DFT results

HSE06 (relaxed in HSE06) + transition-state theory with r2SCAN prefactors predicts that an O vacancy in amorphous In-Ga-Zn oxide (In:Ga:Zn = 10:1:1) (mean over sites) (remark: a learned potential made the glass; not checked against measurements) has a log10 of the lowest-barrier hop's rate per second (charge +2, the vacancy moves, at 100 °C) of 6.3, a log10 of the lowest-barrier hop's rate per second (charge +2, the vacancy moves, at 250 °C) of 8.3 and a log10 of the lowest-barrier hop's rate per second (charge +2, the vacancy moves, at 400 °C) of 9.3.
HSE06 + transition-state theory with r2SCAN prefactors predicts that hydrogen–vacancy complex (one H in V_O) in low-density amorphous InGaZnO4 with ρ = 5.24 g/cm³ (site mean) (remark: a learned potential made the glass; not checked against measurements) has a log10 of the lowest-barrier hop's rate per second (charge +1, H moves among the metals, at 100 °C) of -4.2, a log10 of the lowest-barrier hop's rate per second (charge +1, H moves among the metals, at 250 °C) of 0.8 and a log10 of the lowest-barrier hop's rate per second (charge +1, H moves among the metals, at 400 °C) of 3.6.
HSE06 (relaxed in HSE06) + transition-state theory with r2SCAN prefactors predicts that interstitial hydrogen in amorphous indium gallium zinc oxide (In:Ga:Zn = 1:4:1) (site mean) (remark: a learned potential made the glass; not checked against measurements; in r2SCAN it would probably ionise first at some sites) has a log10 of the lowest-barrier hop's rate per second (charge -1, H moves among the metals, at 100 °C) of 1.0, a log10 of the lowest-barrier hop's rate per second (charge -1, H moves among the metals, at 250 °C) of 4.4 and a log10 of the lowest-barrier hop's rate per second (charge -1, H moves among the metals, at 400 °C) of 6.3.
HSE06 + transition-state theory with r2SCAN prefactors gives a doubly H-occupied O vacancy in amorphous indium gallium oxide (In/Ga = 3/1) (site mean) (remark: a learned potential made the glass; not checked against measurements; only 4 of 8 sites gave a value; a larger cell would probably lower r2SCAN's barrier at most sites) a log10 of the lowest-barrier hop's rate per second (charge 0, from two H on metals to H2, at 100 °C) of -2.4, a log10 of the lowest-barrier hop's rate per second (charge 0, from two H on metals to H2, at 250 °C) of 2.2 and a log10 of the lowest-barrier hop's rate per second (charge 0, from two H on metals to H2, at 400 °C) of 4.7.
HSE06 + transition-state theory with r2SCAN prefactors gives V_O in amorphous In-Zn-O (In:Zn = 2:1 at. ratio) (site mean) (remark: a learned potential made the glass; not checked against measurements) a log10 of the lowest-barrier hop's rate per second (charge +2, the vacancy moves, at 100 °C) of 4.5, a log10 of the lowest-barrier hop's rate per second (charge +2, the vacancy moves, at 250 °C) of 7.0 and a log10 of the lowest-barrier hop's rate per second (charge +2, the vacancy moves, at 400 °C) of 8.2.
r2SCAN + transition-state theory gives H interstitial in amorphous In-Ga-O (In:Ga = 1:1) (site mean) (remark: a learned potential made the glass; not checked against measurements; in r2SCAN it would probably ionise first at some sites) a log10 of the lowest-barrier hop's rate per second (charge -1, H moves among the metals, at 100 °C) of 2.6, a log10 of the lowest-barrier hop's rate per second (charge -1, H moves among the metals, at 250 °C) of 5.7 and a log10 of the lowest-barrier hop's rate per second (charge -1, H moves among the metals, at 400 °C) of 7.3.
HISS + transition-state theory with r2SCAN prefactors predicts that a doubly H-occupied O vacancy in amorphous gallium zinc oxide (Ga/Zn = 5/1) (site mean) (remark: a learned potential made the glass; not checked against measurements) has a log10 of the lowest-barrier hop's rate per second (charge 0, H moves among the metals, at 100 °C) of 0.3, a log10 of the lowest-barrier hop's rate per second (charge 0, H moves among the metals, at 250 °C) of 3.9 and a log10 of the lowest-barrier hop's rate per second (charge 0, H moves among the metals, at 400 °C) of 5.9.
HISS + transition-state theory with r2SCAN prefactors gives an O vacancy binding two H atoms in amorphous In-Ga-Zn-O (In:Ga:Zn = 3:2:1) (site mean) (remark: a learned potential made the glass; not checked against measurements; in r2SCAN it would probably ionise first at some sites) a log10 of the lowest-barrier hop's rate per second (charge 0, from two H on metals to one H on metal and a hydroxyl, at 100 °C) of -6.2, a log10 of the lowest-barrier hop's rate per second (charge 0, from two H on metals to one H on metal and a hydroxyl, at 250 °C) of -0.7 and a log10 of the lowest-barrier hop's rate per second (charge 0, from two H on metals to one H on metal and a hydroxyl, at 400 °C) of 2.4.
r2SCAN + transition-state theory gives a V_O+2H complex in a-Ga2O3 (site mean) (remark: a learned potential made the glass; not checked against measurements) a log10 of the lowest-barrier hop's rate per second (charge 0, from two H on metals to H2, at 100 °C) of -4.4, a log10 of the lowest-barrier hop's rate per second (charge 0, from two H on metals to H2, at 250 °C) of 0.6 and a log10 of the lowest-barrier hop's rate per second (charge 0, from two H on metals to H2, at 400 °C) of 3.4.
DD-PBE0 + transition-state theory with r2SCAN prefactors gives an O vacancy occupied by a single H atom in amorphous In-Ga-Zn-O (In:Ga:Zn = 3:1:1) (site mean) (remark: a learned potential made the glass; not checked against measurements; in r2SCAN it would probably ionise first at some sites) a log10 of the lowest-barrier hop's rate per second (charge +1, H moves among the metals, at 100 °C) of -5.5, a log10 of the lowest-barrier hop's rate per second (charge +1, H moves among the metals, at 250 °C) of -0.2 and a log10 of the lowest-barrier hop's rate per second (charge +1, H moves among the metals, at 400 °C) of 2.8.
HSE06 (relaxed in HSE06) + transition-state theory with r2SCAN prefactors gives an H-occupied O vacancy in amorphous Ga-Zn oxide with Ga:Zn = 1:1 (site mean) (remark: a learned potential made the glass; not checked against measurements) a log10 of the lowest-barrier hop's rate per second (charge +1, from H on metal to a hydroxyl, at 100 °C) of -4.9, a log10 of the lowest-barrier hop's rate per second (charge +1, from H on metal to a hydroxyl, at 250 °C) of 0.3 and a log10 of the lowest-barrier hop's rate per second (charge +1, from H on metal to a hydroxyl, at 400 °C) of 3.2.
HISS + transition-state theory with r2SCAN prefactors predicts that H interstitial in amorphous Ga-Zn-O (Ga:Zn = 1:2) (site mean) (remark: a learned potential made the glass; not checked against measurements; in r2SCAN it would probably ionise first at some sites; a larger cell would probably lower r2SCAN's barrier at some sites) has a log10 of the lowest-barrier hop's rate per second (charge -1, from H on metal to a hydroxyl, at 100 °C) of -6.2, a log10 of the lowest-barrier hop's rate per second (charge -1, from H on metal to a hydroxyl, at 250 °C) of -0.7 and a log10 of the lowest-barrier hop's rate per second (charge -1, from H on metal to a hydroxyl, at 400 °C) of 2.4.
HSE06 + transition-state theory with r2SCAN prefactors gives an interstitial H2 molecule in amorphous In-Ga-Zn oxide (In:Ga:Zn = 2:2:1) (sites beside voids, averaged) (remark: a learned potential made the glass; not checked against measurements) a log10 of the lowest-barrier hop's rate per second (charge 0, H2 moves to another place, at 100 °C) of 2.6, a log10 of the lowest-barrier hop's rate per second (charge 0, H2 moves to another place, at 250 °C) of 5.5 and a log10 of the lowest-barrier hop's rate per second (charge 0, H2 moves to another place, at 400 °C) of 7.0.
HISS + transition-state theory with r2SCAN prefactors gives an O vacancy binding two H atoms in amorphous In-Ga-Zn-O (In:Ga:Zn = 5:1:3) (site mean) (remark: a learned potential made the glass; not checked against measurements) a log10 of the lowest-barrier hop's rate per second (charge 0, H moves among the metals, at 100 °C) of 0.9, a log10 of the lowest-barrier hop's rate per second (charge 0, H moves among the metals, at 250 °C) of 4.5 and a log10 of the lowest-barrier hop's rate per second (charge 0, H moves among the metals, at 400 °C) of 6.5.
HISS + transition-state theory with r2SCAN prefactors gives an O vacancy occupied by a single H atom in amorphous In-Ga-Zn-O (In:Ga:Zn = 1:3:2) (site mean) (remark: a learned potential made the glass; not checked against measurements) a log10 of the lowest-barrier hop's rate per second (charge +1, H moves among the metals, at 100 °C) of -11.6, a log10 of the lowest-barrier hop's rate per second (charge +1, H moves among the metals, at 250 °C) of -4.4 and a log10 of the lowest-barrier hop's rate per second (charge +1, H moves among the metals, at 400 °C) of -0.4.
r2SCAN + transition-state theory predicts that an interstitial H2 molecule in amorphous In-Ga-Zn oxide (In:Ga:Zn = 1:1:4) (sites beside voids, averaged) (remark: a learned potential made the glass; not checked against measurements) has a log10 of the lowest-barrier hop's rate per second (charge 0, H2 moves to another place, at 100 °C) of -0.1, a log10 of the lowest-barrier hop's rate per second (charge 0, H2 moves to another place, at 250 °C) of 3.4 and a log10 of the lowest-barrier hop's rate per second (charge 0, H2 moves to another place, at 400 °C) of 5.4.
HISS + transition-state theory with r2SCAN prefactors predicts that an O vacancy in amorphous Ga-Zn oxide (Ga:Zn = 2:1) (mean over sites) (remark: a learned potential made the glass; not checked against measurements; in r2SCAN it would probably ionise first at most sites; a larger cell would probably lower r2SCAN's barrier at some sites) has a log10 of the lowest-barrier hop's rate per second (charge 0, the vacancy moves, at 100 °C) of -15.3, a log10 of the lowest-barrier hop's rate per second (charge 0, the vacancy moves, at 250 °C) of -6.9 and a log10 of the lowest-barrier hop's rate per second (charge 0, the vacancy moves, at 400 °C) of -2.3.
HSE06 + transition-state theory with r2SCAN prefactors predicts that (H2)_i in a-InZnO (In:Zn = 5:1) (sites beside voids, averaged) (remark: a learned potential made the glass; not checked against measurements) has a log10 of the lowest-barrier hop's rate per second (charge 0, H2 moves to another place, at 100 °C) of 0.4, a log10 of the lowest-barrier hop's rate per second (charge 0, H2 moves to another place, at 250 °C) of 3.8 and a log10 of the lowest-barrier hop's rate per second (charge 0, H2 moves to another place, at 400 °C) of 5.7.
r2SCAN + transition-state theory predicts that an O vacancy occupied by a single H atom in amorphous In-Sn-Zn-O (In:Sn:Zn = 3:1:2) (site mean) (remark: a learned potential made the glass; not checked against measurements; in r2SCAN it would probably ionise first at some sites) has a log10 of the lowest-barrier hop's rate per second (charge +1, H moves among the metals, at 100 °C) of -6.3, a log10 of the lowest-barrier hop's rate per second (charge +1, H moves among the metals, at 250 °C) of -0.7 and a log10 of the lowest-barrier hop's rate per second (charge +1, H moves among the metals, at 400 °C) of 2.4.
HSE06 (relaxed in HSE06) + transition-state theory with r2SCAN prefactors predicts that an H-occupied O vacancy in amorphous In-Zn oxide with In:Zn = 1:1 (site mean) (remark: a learned potential made the glass; not checked against measurements; only 9 of 21 sites gave a value; in r2SCAN it would probably ionise first at some sites) has a log10 of the lowest-barrier hop's rate per second (charge +1, H moves among the metals, at 100 °C) of -5.3, a log10 of the lowest-barrier hop's rate per second (charge +1, H moves among the metals, at 250 °C) of 0.1 and a log10 of the lowest-barrier hop's rate per second (charge +1, H moves among the metals, at 400 °C) of 3.1.
HISS + transition-state theory with r2SCAN prefactors predicts that an O vacancy holding two H in amorphous In-Ga-Zn oxide (In:Ga:Zn = 2:1:1) (mean over sites) (remark: a learned potential made the glass; not checked against measurements) has a log10 of the lowest-barrier hop's rate per second (charge 0, H moves among the metals, at 100 °C) of 5.2, a log10 of the lowest-barrier hop's rate per second (charge 0, H moves among the metals, at 250 °C) of 7.5 and a log10 of the lowest-barrier hop's rate per second (charge 0, H moves among the metals, at 400 °C) of 8.8.
DD-PBE0 + transition-state theory with r2SCAN prefactors gives a doubly H-occupied O vacancy in amorphous indium gallium oxide (In/Ga = 1/5) (site mean) (remark: a learned potential made the glass; not checked against measurements) a log10 of the lowest-barrier hop's rate per second (charge 0, H moves among the metals, at 100 °C) of -0.5, a log10 of the lowest-barrier hop's rate per second (charge 0, H moves among the metals, at 250 °C) of 3.4 and a log10 of the lowest-barrier hop's rate per second (charge 0, H moves among the metals, at 400 °C) of 5.5.
HSE06 (relaxed in HSE06) + transition-state theory with r2SCAN prefactors predicts that H interstitial in amorphous In-Ga-O (In:Ga = 1:2) (site mean) (remark: a learned potential made the glass; not checked against measurements) has a log10 of the lowest-barrier hop's rate per second (charge +1, the proton moves to another O, at 100 °C) of 3.8, a log10 of the lowest-barrier hop's rate per second (charge +1, the proton moves to another O, at 250 °C) of 6.0 and a log10 of the lowest-barrier hop's rate per second (charge +1, the proton moves to another O, at 400 °C) of 7.6.
HISS + transition-state theory with r2SCAN prefactors predicts that V_O in amorphous In-Zn-O (In:Zn = 1:2 at. ratio) (site mean) (remark: a learned potential made the glass; not checked against measurements) has a log10 of the lowest-barrier hop's rate per second (charge +2, the vacancy moves, at 100 °C) of 6.6, a log10 of the lowest-barrier hop's rate per second (charge +2, the vacancy moves, at 250 °C) of 8.5 and a log10 of the lowest-barrier hop's rate per second (charge +2, the vacancy moves, at 400 °C) of 9.5.
HSE06 + transition-state theory with r2SCAN prefactors gives an O vacancy occupied by a single H atom in amorphous In-Ga-Zn-O (In:Ga:Zn = 4:2:3) (site mean) (remark: a learned potential made the glass; not checked against measurements; in r2SCAN it would probably ionise first at some sites) a log10 of the lowest-barrier hop's rate per second (charge +1, from H on metal to a hydroxyl, at 100 °C) of -1.5, a log10 of the lowest-barrier hop's rate per second (charge +1, from H on metal to a hydroxyl, at 250 °C) of 2.7 and a log10 of the lowest-barrier hop's rate per second (charge +1, from H on metal to a hydroxyl, at 400 °C) of 5.1.